Formula, Space group, Case, Functional, Remark, Result
La2CCl, R-3m, -, r2SCAN, -, ρ_ph(300 K) in the ab plane 34.11 μΩ cm; e-ph resistivity at 300 K (I ∥ c) 172.1 μΩ cm; total EPC strength λ 0.470; conduction-electron mean free path at 300 K 4.914 nm
orthorhombic TiPt5, #65, -, MACE-MPA-0 (machine-learned potential), -, lowest zone-center optical phonon frequency (negative if imaginary) 85.06 1/cm
CdPbSeTe, P3m1, on the lattice of CdSnSeTe, HSE06+D3(BJ), doubtful: the gap is so narrow that the bands may be crossed or inverted, computed band gap 0.1 eV
triclinic Mg2V2O7, -, "biaxially strained by -3% in the (010) plane, cell otherwise fixed", DD-r2SCANH, -, computed band gap 5.3 eV
Ca2IrSi, Amm2, -, rev-vdW-DF2, -, V/N 24 A^3/atom
2H beta-CuCNS, -, -, LDA, -, "one-third of the trace of the high-frequency dielectric tensor 4.936; n_avg (long-wavelength limit, mean over directions) 2.222; optical birefringence (extraordinary minus ordinary) 0.551"
rhombohedral BaSrZnGe, #160, -, r2SCAN, -, "crystallographic density D_x 4.229 g/cm3; average distance from each atom to its closest neighbor 2.947 Å; cell length a 4.378 Å; unit-cell edge length c 25.76 Å; ⟨d_NN⟩ (Ge site, 3-fold coordination) 2.530 Å"
trigonal SbB3P2As2, #156, -, HSE06, -, computed band gap 0.0 eV
monoclinic CsHS, #11, ε_biax = -1% in the (010) plane, DD-RSH-CAM, -, computed minimum direct band gap 6.028 eV
orthorhombic TiS3, #63, ε_biax = -1.5% in the (010) plane, LDA, -, lowest zone-center optical phonon frequency (negative if imaginary) 37.90 1/cm
W2O2I5Br3, P1, -, r2SCAN, doubtful, orientationally averaged effective hole mass (harmonic average) 0.789 m_e
tetragonal Au3PS4, #121, -, MS0, -, ΔE_f 0.1 eV per atom